{"compound": "a-HfO₂ with an areal F density of 6.7 atoms nm⁻²", "system": "band of the antisymmetric Hf-O stretch of O bonded to three Hf (mixed with the Hf-F stretch of F bonded to Hf; skeletal bend at Hf bonded to F and five O; one mode per cell), 1.2 nm² cell", "method": "DFT-PBEsol", "remark": "one small patch, and a learned potential made the glass", "mean bond length ⟨r⟩ of the stretching bonds [Å]": 1.964}
{"compound": "amorphous SiO2 with 4.1 OH per nm²", "system": "band of the O-H stretch of hydrogen-bonded OH bonded to Si (the lower in wavenumber of 2 such; one mode per cell) at the reacting site before the step O-H* + SiMe3(NMe2) → O-SiMe2(NMe2)* + CH4, 1.5 nm² cell", "method": "rev-vdW-DF2", "remark": "one small patch, and a learned potential made the glass", "mean bond length ⟨r⟩ of the stretching bonds [Å]": 0.992}
{"compound": "Si0.5Ge0.5(100)-(2×1), with one H on each dimer atom", "system": "band of the antisymmetric Hf-N stretch of N bonded to two C and Hf (mixed with the rock of CH3 bonded to N; 2 modes per cell) at the reacting site after the step Si-H* + Hf(NMe2)4 → Si-Hf(NMe2)3* + HNMe2, 1.2 nm² cell", "method": "rev-vdW-DF2", "remark": "one random arrangement of the alloy; the product may have lower forms", "mean bond length ⟨r⟩ of the stretching bonds [Å]": 2.017}
{"compound": "β-Si₃N₄(0001) covered with NH₂ (6.0 nm⁻²) and NH (6.0 nm⁻²)", "system": "band of the symmetric C-H stretch of CH3 bonded to Si (2 modes per cell) at the reacting site after the step N-H* + SiMe3Cl → N-SiMe2Cl* + CH4, 1.5 nm² cell", "method": "r2SCAN+rVV10", "remark": "the product may have lower forms", "mean bond length ⟨r⟩ of the stretching bonds [Å]": 1.094, "interatomic force constant along the bond axis, from the Cartesian Hessian [eV/Å²]": 30.1}
{"compound": "Si (001) (2×1 phase, H-capped elsewhere)", "system": "band of the Ge-Si stretch of SiH3 bonded to Ge (one mode per cell) at the reacting site after the step SiH3CH3(g) → SiH3* + CH3* (at neighbouring atoms of two dimers in one row (bare Ge and bare Ge)), 2.4 nm² cell", "method": "r2SCAN+rVV10", "remark": "the product may have lower forms", "mean bond length ⟨r⟩ of the stretching bonds [Å]": 2.375, "interatomic force constant along the bond axis, from the Cartesian Hessian [eV/Å²]": 8.5}
{"compound": "AlN(10-10), with one NH2 on each top Al and one H on each top N", "system": "band of the N-C stretch of CH3 bonded to N (the 3rd highest in wavenumber of 3 such; 2 modes per cell) at the reacting site after the step N-H* + Hf(NEtMe)4 → N-Hf(NEtMe)3* + HNEtMe, 0.9 nm² cell", "method": "rev-vdW-DF2", "remark": "the product may have lower forms", "mean bond length ⟨r⟩ of the stretching bonds [Å]": 1.463}
{"compound": "clean Mo(110) surface", "system": "band of the antisymmetric Mo-N stretch of NH2 bonded to two Mo (one mode per cell) at the reacting site after the step NH3 → NH2* + H* (NH3 dissociates at a bond to H), 1.1 nm² cell", "method": "rev-vdW-DF2", "remark": "the product may have lower forms", "mean bond length ⟨r⟩ of the stretching bonds [Å]": 2.173}
{"compound": "α-Al₂O₃(0001) (hydroxylated, bridging OH: 15.3 nm⁻²)", "system": "band of the Mo-F stretch of F bonded to Mo (mixed with the bend of OH bonded to two Al; the lower in wavenumber of 2 such; one mode per cell) at the reacting site after the step O-H* + MoF6 → O-MoF5* + HF, 1.4 nm² cell", "method": "DFT-PBEsol", "remark": "the product may have lower forms", "mean bond length ⟨r⟩ of the stretching bonds [Å]": 1.895}
{"compound": "a-Si₂N₂O with NH₂, OH and NH surface densities of 1.7, 3.4 and 3.4 nm⁻²", "system": "band of the N-H stretch of hydrogen-bonded NH bonded to two Si (the lower in wavenumber of 2 such; one mode per cell), 1.2 nm² cell", "method": "DFT-PBEsol", "remark": "one small patch, and a learned potential made the glass", "mean bond length ⟨r⟩ of the stretching bonds [Å]": 1.034}
{"compound": "dimerized Ge(100)-(2×1) slab with one Ge–OH and one Ge–H bond per dimer (all Ge–OH on the same side of the row)", "system": "band of the Ge-O stretch of O bonded to Ge and Hf (mixed with the Hf-O stretch of O bonded to Ge and Hf; motion of the slab's own bonds; the lower in wavenumber of 2 such; one mode per cell) at the reacting site after the step O-H* + Hf(NMe2)4 → O-Hf(NMe2)3* + HNMe2, 1.3 nm² cell", "method": "DFT-PBEsol", "remark": "the product may have lower forms", "mean bond length ⟨r⟩ of the stretching bonds [Å]": 1.775}